Relaxed structures from a DFT study of S on C's site next to interstitial C in SiC (P63mc)

They can include metastable forms and reference structures, such as a clean host or a free molecule. Learned potentials proposed many of the starting structures, and made any amorphous part.

A periodic cell (C200SSi200, charge +1, net moment 1 μB), relaxed in HSE06:
401
Lattice="15.3638 0 0 -7.6819 13.3055 0 0 0 20.1123" pbc="T T T"
Si 9.215 0.001 -0.002
Si 7.681 2.661 -0.001
Si 10.754 2.661 -0.001
Si -0.002 5.32 -0.001
Si 3.07 5.32 -0.001
Si 6.144 5.319 -0.002
Si 9.218 5.321 -0.001
Si 12.29 5.321 -0.002
Si 1.533 7.982 0
C 6.142 0.001 1.884
C 9.212 0 1.885
C 12.281 -0.001 1.878
C 1.532 2.657 1.884
C 4.607 2.659 1.884
C 7.681 2.661 1.886
C 10.752 2.661 1.886
C 13.823 2.658 1.882
C -0.004 5.319 1.885
C 3.068 5.318 1.884
C 6.142 5.317 1.884
C 9.216 5.32 1.886
C 12.288 5.32 1.885
C -1.541 7.98 1.883
C 1.531 7.981 1.886
C 4.601 7.979 1.881
C 7.674 7.973 1.874
C 10.75 7.98 1.88
C -3.078 10.645 1.883
C -0.005 10.645 1.883
C 3.064 10.642 1.882
C 6.131 10.64 1.87
C 9.205 10.632 1.866
C -4.62 13.301 1.884
C 7.665 13.304 1.866
Si -0.006 1.769 2.506
Si 3.071 1.776 2.508
Si 6.145 1.775 2.513
Si 9.216 1.774 2.514
Si 12.287 1.771 2.51
Si -1.54 4.432 2.511
Si 1.532 4.431 2.511
Si 4.605 4.433 2.512
Si 7.679 4.434 2.513
Si 10.752 4.434 2.513
Si -3.078 7.094 2.509
Si -0.005 7.093 2.51
Si 3.065 7.091 2.512
Si 6.136 7.091 2.504
Si 9.212 7.094 2.507
Si 7.661 9.745 2.485
Si -4.618 9.754 2.495
Si -1.538 9.754 2.502
Si 1.528 9.755 2.511
Si 4.597 9.752 2.505
Si -6.173 12.406 2.477
Si -3.075 12.421 2.506
Si -0.004 12.418 2.512
Si 3.065 12.416 2.507
Si 6.13 12.412 2.497
C -0.005 1.764 4.402
C 3.077 1.775 4.408
C 6.152 1.78 4.407
C 9.219 1.775 4.408
C 12.288 1.769 4.404
C -1.54 4.431 4.405
C 1.532 4.428 4.404
C 4.605 4.433 4.403
C 7.681 4.437 4.407
C 10.753 4.435 4.407
C -3.079 7.096 4.405
C -0.007 7.092 4.403
C 3.061 7.088 4.405
C 6.13 7.089 4.394
C 9.21 7.096 4.403
C 4.587 9.747 4.397
C 7.64 9.732 4.371
C -4.623 9.755 4.393
C -1.537 9.753 4.394
C 1.523 9.754 4.405
C -6.197 12.39 4.352
C -3.076 12.426 4.409
C -0.006 12.42 4.405
C 3.062 12.412 4.397
C 6.118 12.404 4.387
Si -4.664 13.288 4.941
Si 6.152 0.016 5.031
Si 9.219 -0.001 5.022
Si 1.533 2.655 5.021
Si 4.624 2.665 5.031
Si 7.689 2.666 5.032
Si 10.756 2.66 5.027
Si 13.824 2.656 5.024
Si -0.002 5.317 5.022
Si 3.068 5.314 5.028
Si 6.141 5.324 5.02
Si 9.217 5.322 5.026
Si 12.29 5.32 5.024
Si -1.539 7.979 5.018
Si 1.528 7.979 5.024
Si 4.595 7.975 5.02
Si 7.661 7.968 5.012
Si 10.747 7.98 5.019
Si -3.069 10.64 4.982
Si -0.007 10.647 5.024
Si 3.058 10.64 5.02
Si 6.116 10.632 5.009
Si 9.163 10.61 4.956
Si 4.593 13.299 5.019
Si 7.644 13.29 5.005
C -4.984 13.109 6.756
C 6.251 0.028 6.918
C 1.543 2.644 6.906
C 7.709 2.679 6.925
C 10.766 2.664 6.915
C 13.827 2.658 6.913
C 4.685 2.753 6.911
C -3.068 5.324 6.912
C 0.002 5.32 6.909
C 3.071 5.309 6.918
C 9.225 5.33 6.915
C 6.158 5.358 6.905
C -1.538 7.986 6.908
C 1.527 7.98 6.913
C 4.591 7.975 6.909
C 7.65 7.957 6.901
C 10.749 7.982 6.917
C 9.101 10.525 6.851
C -3.079 10.649 6.881
C 3.054 10.636 6.908
C 6.106 10.623 6.901
C -0.018 10.652 6.917
C 1.572 13.304 6.908
C 4.581 13.297 6.906
C 7.564 13.28 6.894
Si -4.731 11.388 7.234
Si 1.373 0.881 7.522
Si 10.764 0.89 7.543
Si 13.771 0.883 7.539
Si 0.003 3.548 7.537
Si 6.197 3.624 7.549
Si 9.242 3.56 7.547
Si 12.298 3.551 7.541
Si -1.532 6.207 7.537
Si 1.538 6.204 7.541
Si 4.605 6.207 7.542
Si 7.682 6.21 7.54
Si 10.762 6.205 7.541
Si 9.172 8.805 7.523
Si -3.07 8.864 7.527
Si -0.002 8.875 7.539
Si 3.062 8.866 7.539
Si 6.122 8.854 7.535
Si 1.533 11.534 7.539
Si 4.583 11.526 7.534
Si 7.625 11.508 7.518
Si -1.541 11.57 7.545
Si 7.769 0.9 7.551
Si 3.095 3.529 7.557
Si 4.99 1.124 7.719
C 3.504 0.25 7.828
C 1.45 0.935 9.413
C 7.758 0.903 9.445
C 10.778 0.895 9.436
C 13.817 0.886 9.432
C -0.001 3.565 9.429
C 6.205 3.622 9.443
C 9.245 3.562 9.438
C 12.302 3.553 9.433
C -1.527 6.204 9.431
C 1.542 6.211 9.435
C 4.614 6.213 9.437
C 7.694 6.213 9.434
C 10.767 6.214 9.434
C -3.049 8.845 9.43
C 9.191 8.82 9.428
C 0.005 8.876 9.436
C 3.071 8.872 9.434
C 6.136 8.865 9.433
S -4.656 11.457 9.417
C 1.55 11.54 9.435
C 4.593 11.534 9.43
C 7.639 11.523 9.427
C -1.505 11.564 9.449
C 3.099 3.543 9.453
C 4.891 1.085 9.603
Si 3.183 0.315 9.774
Si 6.257 0.041 10.143
Si 9.261 0.008 10.07
Si 12.294 0.003 10.062
Si 15.345 0.008 10.07
Si -1.53 2.663 10.054
Si 1.524 2.689 10.057
Si 7.713 2.683 10.064
Si 10.772 2.667 10.06
Si 4.697 2.786 10.144
Si -3.063 5.321 10.058
Si 0.007 5.325 10.057
Si 3.079 5.327 10.062
Si 9.23 5.327 10.061
Si 6.165 5.358 10.071
Si -1.506 7.954 10.061
Si 1.543 7.982 10.059
Si 4.6 7.981 10.061
Si 7.653 7.951 10.065
Si 10.757 7.971 10.065
Si -2.843 10.522 10.15
Si 0.041 10.648 10.065
Si 3.071 10.642 10.06
Si 6.097 10.636 10.058
Si 8.964 10.484 10.161
C 3.105 0.03 11.826
C 0.001 0 11.941
C 12.3 0 11.946
C -1.529 2.663 11.939
C 1.543 2.668 11.938
C 7.697 2.671 11.949
C 10.765 2.665 11.945
C -3.065 5.325 11.942
C 0.006 5.324 11.943
C 3.078 5.331 11.949
C 9.226 5.329 11.945
C -4.605 7.984 11.942
C -1.528 7.984 11.946
C 1.54 7.986 11.945
C 4.609 7.987 11.947
C 3.076 10.646 11.945
C 6.141 10.643 11.945
C 6.195 0 11.996
C 9.238 0.001 11.954
C 4.631 2.712 12.001
C 6.154 5.34 11.956
C 7.68 7.987 11.95
C -3.053 10.641 11.966
C 0.013 10.646 11.951
C 9.2 10.633 11.973
Si -6.114 12.453 12.526
Si -3.066 12.453 12.545
Si 0.008 1.78 12.568
Si 3.089 1.781 12.551
Si 6.164 1.791 12.594
Si 9.231 1.778 12.579
Si 12.3 1.776 12.574
Si -1.529 4.436 12.572
Si 1.544 4.439 12.576
Si 7.689 4.444 12.58
Si 10.762 4.437 12.575
Si 4.616 4.467 12.609
Si -3.064 7.093 12.576
Si 0.01 7.093 12.578
Si 3.074 7.1 12.579
Si 6.144 7.103 12.587
Si 9.219 7.096 12.579
Si -4.606 9.746 12.579
Si -1.506 9.749 12.604
Si 7.657 9.749 12.61
Si 1.547 9.755 12.581
Si 4.604 9.757 12.58
Si 0.031 12.416 12.606
Si 3.086 12.42 12.582
Si 6.15 12.419 12.578
C -6.13 12.426 14.432
C -3.07 12.425 14.445
C 0.005 1.777 14.457
C 3.08 1.777 14.451
C 6.156 1.781 14.477
C 9.225 1.777 14.469
C 12.297 1.776 14.463
C -1.532 4.437 14.462
C 1.542 4.438 14.465
C 7.686 4.441 14.47
C 10.759 4.438 14.464
C 4.614 4.452 14.488
C -3.069 7.099 14.464
C 0.004 7.097 14.467
C 3.074 7.1 14.468
C 6.148 7.103 14.473
C 9.221 7.101 14.466
C -4.604 9.76 14.459
C -1.527 9.758 14.478
C 1.541 9.758 14.469
C 4.61 9.759 14.468
C 7.679 9.759 14.481
C 0.016 12.416 14.485
C 3.081 12.419 14.469
C 6.152 12.419 14.464
Si 0.011 0.002 15.072
Si 3.08 0.007 15.075
Si 6.152 0.003 15.084
Si 9.229 0.003 15.096
Si 12.297 0.003 15.087
Si -1.531 2.663 15.083
Si 1.544 2.662 15.079
Si 4.613 2.667 15.086
Si 7.69 2.666 15.093
Si 10.761 2.663 15.087
Si -3.068 5.323 15.086
Si 0.004 5.322 15.087
Si 3.073 5.329 15.096
Si 6.151 5.329 15.098
Si 9.223 5.324 15.089
Si -4.605 7.985 15.086
Si -1.532 7.981 15.093
Si 1.539 7.984 15.091
Si 4.609 7.986 15.092
Si 7.683 7.983 15.096
Si 0.011 10.645 15.101
Si 3.076 10.646 15.091
Si 6.142 10.648 15.094
Si -6.14 10.656 15.076
Si -3.069 10.654 15.081
C 0.005 0 16.959
C 3.075 0.002 16.962
C 6.146 0 16.969
C 9.222 0.003 16.977
C 12.293 0.002 16.969
C -1.534 2.663 16.967
C 1.539 2.662 16.966
C 4.61 2.663 16.971
C 7.686 2.664 16.975
C 10.758 2.663 16.971
C -3.07 5.323 16.97
C 0.001 5.323 16.971
C 3.071 5.325 16.978
C 6.149 5.325 16.978
C 9.221 5.324 16.972
C -4.607 7.985 16.968
C -1.535 7.983 16.974
C 1.536 7.984 16.974
C 4.608 7.984 16.974
C 7.683 7.983 16.974
C -6.143 10.649 16.961
C -3.071 10.648 16.965
C 0.002 10.644 16.979
C 3.072 10.645 16.973
C 6.143 10.645 16.973
Si 1.539 0.888 17.592
Si 4.61 0.888 17.596
Si 7.683 0.889 17.6
Si 10.757 0.89 17.601
Si 13.83 0.888 17.591
Si 0.002 3.548 17.597
Si 3.073 3.548 17.6
Si 6.147 3.549 17.601
Si 9.222 3.55 17.602
Si 12.294 3.549 17.599
Si -1.535 6.208 17.601
Si 1.536 6.21 17.604
Si 4.609 6.209 17.603
Si 7.685 6.208 17.603
Si 10.757 6.21 17.599
Si -3.072 8.873 17.597
Si 0.001 8.87 17.604
Si 3.072 8.871 17.602
Si 6.144 8.87 17.6
Si 9.219 8.872 17.593
Si -4.608 11.535 17.593
Si -1.536 11.534 17.599
Si 1.538 11.534 17.604
Si 4.607 11.534 17.599
Si 7.682 11.533 17.591
C 1.534 0.886 19.484
C 4.606 0.886 19.489
C 7.679 0.887 19.491
C 10.752 0.889 19.49
C 13.823 0.888 19.481
C -0.001 3.547 19.489
C 3.071 3.546 19.491
C 6.144 3.546 19.491
C 9.218 3.548 19.492
C 12.29 3.548 19.49
C -1.538 6.208 19.491
C 1.534 6.209 19.493
C 4.607 6.207 19.492
C 7.681 6.205 19.49
C 10.754 6.208 19.489
C -3.075 8.871 19.488
C -0.002 8.87 19.493
C 3.069 8.869 19.491
C 6.142 8.867 19.488
C 9.216 8.867 19.481
C -4.612 11.531 19.485
C -1.539 11.532 19.49
C 1.534 11.532 19.492
C 4.603 11.532 19.487
C 7.678 11.53 19.481
Si 3.069 -0.001 20.106
Si 6.143 0.001 20.109
Si 12.287 0.001 20.105
Si 15.356 0 20.097
Si 1.534 2.659 20.108
Si 4.607 2.66 20.11
Si 13.826 2.66 20.107
Si -1.539 7.982 20.109
Si 4.605 7.981 20.109
Si 7.679 7.979 20.102
Si 10.752 7.982 20.105
Si -3.076 10.645 20.106
Si -0.003 10.645 20.109
Si 3.068 10.644 20.109
Si 6.139 10.643 20.1
Si 9.213 10.64 20.096

A periodic cell (C200SSi200, charge +1, net moment 1 μB), relaxed in DD-r2SCAN (15.1% exact exchange):
401
Lattice="15.3472 0 0 -7.6736 13.291 0 0 0 20.0951" pbc="T T T"
Si 9.206 0.002 -0.001
Si 7.673 2.658 0
Si 10.743 2.659 0
Si -3.07 5.316 -0.001
Si -0.001 5.315 -0.001
Si 3.067 5.315 -0.001
Si 6.138 5.314 -0.001
Si 9.208 5.315 -0.001
Si 1.532 7.974 0.001
C 6.136 0.002 1.883
C 9.203 0.001 1.883
C 12.268 0 1.876
C 1.531 2.654 1.882
C 4.603 2.656 1.883
C 7.673 2.658 1.885
C 10.741 2.658 1.884
C 13.809 2.656 1.881
C -0.003 5.313 1.883
C 3.065 5.313 1.883
C 6.136 5.312 1.882
C 9.207 5.315 1.884
C 12.275 5.315 1.884
C -1.539 7.972 1.881
C 1.53 7.973 1.884
C 4.596 7.97 1.88
C 7.667 7.965 1.872
C 10.738 7.971 1.878
C -3.075 10.633 1.881
C -0.005 10.633 1.881
C 3.061 10.631 1.88
C 6.125 10.629 1.869
C 9.196 10.621 1.864
C -4.614 13.287 1.882
C 7.657 13.29 1.864
Si -0.005 1.767 2.504
Si 3.068 1.774 2.506
Si 6.139 1.774 2.511
Si 9.207 1.772 2.512
Si 12.274 1.77 2.508
Si -1.538 4.427 2.509
Si 1.531 4.427 2.51
Si 4.6 4.428 2.51
Si 7.672 4.43 2.511
Si 10.741 4.429 2.511
Si -3.074 7.087 2.507
Si -0.004 7.085 2.508
Si 3.063 7.084 2.51
Si 6.13 7.083 2.502
Si 9.203 7.086 2.505
Si -4.612 9.743 2.493
Si -1.536 9.744 2.5
Si 1.527 9.745 2.509
Si 4.592 9.742 2.503
Si 7.653 9.735 2.483
Si -6.166 12.393 2.475
Si -3.071 12.408 2.503
Si -0.004 12.405 2.51
Si 3.062 12.403 2.505
Si 6.124 12.399 2.496
C -6.19 12.376 4.348
C -0.005 1.762 4.398
C 3.074 1.773 4.405
C 6.146 1.778 4.404
C 9.21 1.773 4.404
C 12.275 1.768 4.4
C -1.537 4.426 4.401
C 1.531 4.424 4.4
C 4.601 4.428 4.4
C 7.673 4.433 4.404
C 10.742 4.43 4.403
C -3.075 7.088 4.401
C -0.006 7.084 4.4
C 3.058 7.081 4.402
C 6.124 7.082 4.391
C 9.201 7.089 4.399
C -4.618 9.745 4.388
C -1.536 9.743 4.391
C 1.522 9.743 4.402
C 4.583 9.737 4.393
C 7.632 9.722 4.367
C -3.073 12.413 4.405
C -0.005 12.407 4.402
C 3.059 12.399 4.394
C 6.112 12.391 4.384
Si -4.659 13.273 4.938
Si 6.145 0.017 5.028
Si 9.21 0 5.018
Si 1.532 2.652 5.018
Si 4.619 2.662 5.028
Si 7.682 2.664 5.028
Si 10.745 2.658 5.023
Si 13.809 2.653 5.02
Si -0.002 5.312 5.018
Si 3.065 5.308 5.024
Si 6.135 5.318 5.016
Si 9.208 5.317 5.022
Si 12.277 5.314 5.02
Si -1.537 7.971 5.014
Si 1.527 7.971 5.02
Si 4.59 7.967 5.016
Si 7.653 7.959 5.008
Si 10.736 7.971 5.014
Si -3.065 10.629 4.978
Si -0.007 10.636 5.02
Si 3.055 10.628 5.016
Si 6.11 10.621 5.005
Si 9.153 10.598 4.951
Si 4.588 13.285 5.015
Si 7.636 13.276 5.001
C -4.979 13.092 6.749
C 9.093 10.514 6.844
C 6.244 0.029 6.913
C 9.244 -0.001 6.903
C 1.542 2.641 6.9
C 4.681 2.75 6.906
C 7.701 2.676 6.919
C 10.755 2.662 6.909
C 13.812 2.656 6.907
C -3.064 5.319 6.907
C 0.002 5.314 6.903
C 3.068 5.304 6.912
C 9.216 5.325 6.91
C 6.152 5.352 6.899
C 7.643 7.949 6.896
C -1.536 7.977 6.903
C 1.526 7.972 6.907
C 4.586 7.967 6.903
C 10.738 7.974 6.911
C -3.077 10.638 6.874
C -0.017 10.641 6.911
C 3.052 10.625 6.903
C 6.1 10.612 6.895
C 4.576 13.283 6.9
C 7.557 13.266 6.888
Si -4.726 11.378 7.227
Si 1.375 0.878 7.514
Si 7.761 0.899 7.545
Si 10.753 0.889 7.537
Si 13.757 0.882 7.532
Si 0.004 3.544 7.531
Si 12.286 3.548 7.535
Si 6.191 3.62 7.543
Si 9.232 3.556 7.541
Si -1.529 6.2 7.532
Si 1.537 6.198 7.535
Si 4.601 6.201 7.536
Si 7.675 6.204 7.534
Si 10.751 6.199 7.535
Si 6.116 8.845 7.529
Si 9.163 8.797 7.516
Si -3.066 8.854 7.521
Si -0.002 8.865 7.533
Si 3.059 8.857 7.533
Si 1.533 11.522 7.533
Si 4.579 11.514 7.528
Si 7.617 11.496 7.511
Si -1.538 11.557 7.539
Si 3.093 3.527 7.551
Si 4.982 1.122 7.711
C 3.499 0.255 7.82
C 1.449 0.934 9.404
C 7.75 0.902 9.438
C 10.766 0.894 9.429
C 13.803 0.885 9.424
C 3.096 3.54 9.445
C 12.29 3.55 9.426
C -0.001 3.562 9.421
C 6.199 3.619 9.435
C 9.236 3.559 9.43
C -1.524 6.198 9.423
C 1.541 6.204 9.428
C 4.61 6.207 9.43
C 7.687 6.207 9.427
C 10.756 6.208 9.426
C -3.045 8.837 9.423
C 9.181 8.813 9.42
C 0.006 8.866 9.428
C 3.068 8.863 9.426
C 6.13 8.855 9.425
S -4.649 11.447 9.408
C 1.549 11.528 9.427
C 4.589 11.522 9.422
C 7.631 11.51 9.419
C -1.503 11.552 9.442
C 4.886 1.083 9.594
Si 3.18 0.315 9.762
Si -1.528 2.661 10.046
Si 1.522 2.686 10.049
Si -3.059 5.315 10.05
Si 0.008 5.32 10.049
Si 6.25 0.043 10.135
Si 9.252 0.009 10.062
Si 12.282 0.003 10.053
Si 15.329 0.009 10.061
Si 7.706 2.681 10.057
Si 10.761 2.664 10.052
Si 4.694 2.781 10.135
Si 3.076 5.321 10.054
Si 9.221 5.322 10.053
Si 6.159 5.352 10.063
Si -1.504 7.946 10.053
Si 7.645 7.943 10.057
Si 1.542 7.973 10.051
Si 4.595 7.973 10.053
Si 10.746 7.963 10.057
Si -2.84 10.512 10.141
Si 0.042 10.637 10.057
Si 3.069 10.631 10.052
Si 6.091 10.625 10.05
Si 8.957 10.475 10.151
C 3.102 0.03 11.82
C 0.002 0.001 11.93
C 9.229 0.001 11.944
C 12.288 0 11.936
C -1.527 2.661 11.929
C 1.542 2.666 11.928
C 7.689 2.669 11.94
C 10.754 2.662 11.935
C -3.061 5.32 11.932
C 0.007 5.319 11.933
C 3.076 5.326 11.939
C 6.148 5.335 11.946
C 9.217 5.323 11.935
C -4.599 7.976 11.932
C -1.525 7.975 11.936
C 1.539 7.977 11.935
C 4.605 7.979 11.937
C 7.672 7.979 11.94
C 0.014 10.635 11.941
C 3.073 10.635 11.935
C 6.135 10.632 11.935
C 6.189 0 11.985
C 4.627 2.709 11.99
C -3.049 10.629 11.955
C 9.191 10.622 11.961
Si 3.087 1.78 12.541
Si -6.107 12.44 12.516
Si -3.061 12.44 12.535
Si 0.009 1.778 12.558
Si 6.158 1.79 12.584
Si 9.222 1.777 12.569
Si 12.287 1.775 12.563
Si -1.526 4.432 12.562
Si 1.543 4.435 12.565
Si 7.681 4.44 12.57
Si 10.751 4.433 12.564
Si 4.612 4.462 12.598
Si -3.06 7.086 12.566
Si 0.01 7.086 12.568
Si 3.071 7.093 12.568
Si 6.138 7.095 12.577
Si 9.209 7.089 12.568
Si -4.6 9.736 12.568
Si -1.503 9.738 12.593
Si 1.546 9.745 12.57
Si 4.6 9.747 12.57
Si 7.649 9.739 12.599
Si 0.031 12.403 12.595
Si 3.083 12.407 12.571
Si 6.144 12.406 12.567
C 0.006 1.776 14.445
C 3.077 1.776 14.44
C -1.53 4.433 14.45
C -4.599 9.75 14.446
C -6.123 12.413 14.421
C -3.065 12.412 14.433
C 6.15 1.78 14.465
C 9.216 1.775 14.457
C 12.284 1.774 14.451
C 1.541 4.434 14.453
C 4.609 4.448 14.475
C 7.678 4.436 14.458
C 10.748 4.434 14.452
C -3.065 7.092 14.451
C 0.004 7.09 14.454
C 3.072 7.093 14.456
C 6.142 7.096 14.461
C 9.212 7.094 14.453
C -1.525 9.748 14.465
C 1.54 9.747 14.457
C 4.606 9.749 14.456
C 7.672 9.749 14.468
C 0.016 12.403 14.472
C 3.078 12.406 14.457
C 6.145 12.405 14.452
Si 0.011 0.003 15.06
Si 3.077 0.007 15.062
Si 6.146 0.003 15.072
Si 9.22 0.004 15.083
Si 12.284 0.003 15.075
Si -1.528 2.66 15.071
Si 1.543 2.66 15.067
Si 4.609 2.665 15.074
Si 7.682 2.664 15.081
Si 10.75 2.661 15.075
Si -3.064 5.317 15.074
Si 0.005 5.316 15.075
Si 3.071 5.323 15.084
Si 6.145 5.324 15.086
Si 9.214 5.319 15.076
Si -4.599 7.976 15.074
Si -1.529 7.973 15.08
Si 1.538 7.976 15.079
Si 4.605 7.978 15.08
Si 7.676 7.975 15.083
Si -6.133 10.644 15.064
Si -3.064 10.643 15.068
Si 0.011 10.634 15.088
Si 3.073 10.635 15.079
Si 6.136 10.637 15.081
C 0.005 0.001 16.945
C 3.072 0.002 16.948
C -6.136 10.637 16.946
C 6.14 0.001 16.955
C 9.213 0.003 16.962
C 12.28 0.002 16.955
C -1.531 2.66 16.953
C 1.538 2.659 16.951
C 4.605 2.66 16.957
C 7.678 2.661 16.961
C 10.747 2.661 16.957
C -3.067 5.318 16.955
C 0.002 5.317 16.957
C 3.069 5.319 16.963
C 6.143 5.319 16.964
C 9.212 5.318 16.957
C -4.601 7.977 16.953
C -1.533 7.975 16.959
C 1.535 7.975 16.96
C 4.604 7.976 16.959
C 7.675 7.975 16.959
C -3.067 10.636 16.951
C 0.003 10.633 16.964
C 3.07 10.634 16.959
C 6.138 10.634 16.958
Si 1.538 0.887 17.577
Si 4.605 0.888 17.582
Si 7.675 0.888 17.585
Si 10.746 0.889 17.586
Si 13.815 0.888 17.577
Si 0.003 3.544 17.582
Si 3.07 3.545 17.585
Si 6.141 3.545 17.587
Si 9.212 3.546 17.587
Si 12.281 3.545 17.584
Si -1.533 6.202 17.586
Si 1.535 6.203 17.589
Si 4.605 6.203 17.588
Si 7.677 6.202 17.588
Si 10.746 6.203 17.584
Si -3.068 8.864 17.582
Si 0.002 8.861 17.589
Si 3.069 8.862 17.587
Si 6.138 8.861 17.585
Si 9.21 8.863 17.578
Si -4.603 11.523 17.578
Si -1.534 11.521 17.585
Si 1.537 11.521 17.589
Si 4.603 11.521 17.584
Si 7.674 11.521 17.577
C 1.532 0.885 19.468
C 4.602 0.885 19.472
C 7.672 0.887 19.474
C 10.741 0.888 19.474
C 13.809 0.887 19.465
C 0 3.543 19.472
C 3.068 3.543 19.474
C 6.138 3.543 19.475
C 9.209 3.545 19.476
C 12.278 3.545 19.473
C -1.535 6.202 19.474
C 1.533 6.202 19.477
C 4.603 6.201 19.476
C 7.674 6.199 19.474
C 10.743 6.202 19.473
C -3.071 8.862 19.471
C -0.002 8.86 19.476
C 3.066 8.86 19.475
C 6.136 8.858 19.471
C 9.207 8.858 19.465
C -4.607 11.519 19.468
C -1.537 11.52 19.473
C 1.532 11.52 19.476
C 4.599 11.52 19.471
C 7.67 11.518 19.464
Si 3.066 0 20.089
Si 6.137 0.001 20.092
Si 12.274 0.001 20.089
Si 15.34 0.001 20.08
Si 1.533 2.656 20.092
Si 4.603 2.657 20.093
Si 13.811 2.657 20.091
Si -1.537 7.973 20.092
Si 4.6 7.973 20.092
Si 7.671 7.97 20.086
Si 10.741 7.973 20.088
Si -3.072 10.634 20.089
Si -0.002 10.634 20.093
Si 3.065 10.632 20.093
Si 6.133 10.632 20.083
Si 9.204 10.628 20.079
